Computed values

At the DFT-LDA level, MgZnLa2In2 in Cmme (remark: doubtful: it includes the strain energy of another functional's geometry) shows a formation energy per atom of -0.32 eV/atom. According to r2SCAN+rVV10, molybdenum diselenide (MoSe2) in No. 187 (at a pressure of 2 GPa) has a theoretical band gap E_g of 0.91 eV. Experimentally, MoSe2 (P63/mmc) at ambient pressure has a band gap of 1.1 eV (indirect).